First-principles data

| Crystal | Case | Theory | Remark | Shortest bond from adsorbate O to surface Ti [Å] |
|---|---|---|---|---|
| BuPO3H2 adsorbed on TiN(111), with a full layer of O in the places of the next N | coverage 0.68 per nm², intact | vdW-DF2 | an idealized termination; at best metastable, as a reacted form is lower in r2SCAN+rVV10; a bond of the surface opens | 1.98 |